PET-MAD-S 1.6 (machine-learned potential) predicts that hexagonal Ti₂PtPdGa₂ (space group P6̄m2, No. 187) (under 12 GPa pressure) has a lowest optical phonon at the zone centre (negative if imaginary) of 74.37 cm⁻¹.